Crystal; System; Functional; Remark; Result
F-terminated amorphous SiO2 (4.1 F nm⁻²); reaction F* + HfCl4 → Cl* + HfFCl3, surface cell area 1.45 nm²; HSE06-D3(BJ)//r2SCAN+rVV10; "not checked against measurements; one patch of a glass that a learned potential made; the slab has a lower form"; "reaction energy from the separated reactants to the adsorbed products -0.18 eV; overall reaction energy, separated reactants to separated products 0.31 eV; byproduct desorption energy, E_des 0.49 eV"
the reaction SiBr2N(CH3)2* → SiBrN(CH3)2* + Br* on Si-terminated NbSi2(10-12); -; RPBE//rev-vdW-DF2; not checked against measurements; ΔE_rxn (species adsorbed separately) -0.36 eV
reaction Ru(acac)3* + H* → Ru(acac)2* + Hacac* on Al-terminated RuAl(100); Hacac: acetylacetone (enol), acac: acetylacetonate; r2SCAN+rVV10//rev-vdW-DF2; this method puts whole depositions too far uphill; ΔE_rxn (species adsorbed separately) -4.24 eV
dissociation of adsorbed SiF into adsorbed F and Si on Ir(211); -; r2SCAN+rVV10//rev-vdW-DF2; not checked against measurements; ΔE_rxn (species adsorbed separately) 1.29 eV
amorphous HfSiO4; reaction Hf-O + NH3 → Hf-NH2 + H-O of one molecule with one Hf-O bond, mean over 3 typical bonds; r2SCAN+rVV10; "this method missed its lab check on reaction energies; a learned potential made the glass; the search is unsure in glasses with a metal; at some sites the attacked bond doesn't fully break"; E(product) − E(empty glass) − E(free molecule) 0.76 eV
reaction Sc(Cp)* → Sc(cyclo[CCHCHCHCH])* + H* on Al/Sc-terminated Al3Sc(111) precovered with 13.8 Al per nm²; supercell area of 1.16 nm²; optB88-vdW//rev-vdW-DF2; "this method puts whole depositions too far uphill; the surface itself rearranges"; ΔE_rxn (species adsorbed separately) 0.37 eV
reaction Ru(dmbd)(CO)3* + O* → Ru(CH3C(CH)C(CH2)CH3)(CO)3* + OH* on Ru(10-15); dmbd: 2,3-dimethylbutadiene; rev-vdW-DF2; this method puts whole depositions too far uphill; ΔE_rxn (species adsorbed separately) -1.06 eV
*CH3CH(CH3)NC(CH3)NC(CH2)CH3 → *CH3CH(CH3)NC(CH3)NC(CH2)CH2 + *H over Cu(111); -; rev-vdW-DF2; not checked against measurements; ΔE_rxn (species adsorbed separately) 0.33 eV